Calculated properties

When Li3B3As2O9 (space group No. 14) is calculated with r2SCANh, of the electrons alone, at long wavelengths, the birefringence is 0.186 and the refractive index is 1.759.

When orthorhombic CaSnO3 is calculated with r2SCANh, of the electrons alone, at long wavelengths, the birefringence is 0.009 and the refractive index is 1.935.

When MgHgO2 (space group No. 166) is calculated with HSEsol, of the electrons alone, at long wavelengths, the birefringence is 0.185 and the refractive index is 2.130.

We ran HSE06, of the electrons alone, at long wavelengths on CuCdGaS3 (space group No. 8) and found that its birefringence is 0.046 and its refractive index is 2.446.

We ran r2SCAN, of the electrons alone, at long wavelengths on NaGe2N3 (space group No. 36) and found that its birefringence is 0.088 and its refractive index is 2.160.

When SrGa4O7 (space group No. 15) is calculated with r2SCAN0, of the electrons alone, at long wavelengths, the birefringence is 0.033 and the refractive index is 1.691.

We ran HSE06, of the electrons alone, at long wavelengths on KBrO4 (space group No. 62) and found that its birefringence is 0.003 and its refractive index is 1.486.

We ran r2SCANh, of the electrons alone, at long wavelengths on β-HfMo2O8 and found that its birefringence is 0.057 and its refractive index is 2.059.